Computed values

When C in place of O with additional F near the interface of amorphous SiO2 atop amorphous InGaZnO4 in model 2 (d_int = 1.9 Å (in a-InGaZnO4, from interface #1)) is calculated with r²SCAN (remark: one site in one model; includes a wider rearrangement of the stack; an unsure charge correction; its depth differs with its charge; not checked against measurements), the energy required to remove the F atom to a free atom, with the Fermi level at the VBM of amorphous InGaZnO4 is 2.97 eV, the binding energy of F relative to a free F atom (positive if bound), Fermi level at midgap of amorphous InGaZnO4 is 3.72 eV and the binding energy Eb referenced to an isolated F atom, positive for a bound state, for the Fermi level at the conduction band minimum of amorphous InGaZnO4 is 4.48 eV.
When an indium dangling bond with two P neighbours and one O neighbour plus an added F atom, near an Al2O3/InP(001) (In-terminated) interface (depth 0.3 Å in InP from interface 2, between its lower cation-terminated (001) face and Al2O3) is calculated with r²SCAN (remark: one site in one model; the defect moves or rebonds away from this site; the site was built around H, so may be tight; a lower structure may be missing; the passivant also bonds to other atoms; not checked against measurements), the Eb vs. free F atom (EF = EV of InP, positive when bound) is 4.41 eV, the F removal energy referenced to the free atom at EF = (Ec + Ev)/2 of InP (positive if bound) is 4.91 eV and the fluorine binding energy referenced to the isolated atom in the n-type limit (Fermi energy at the CBM of InP, positive if favorable) is 5.41 eV.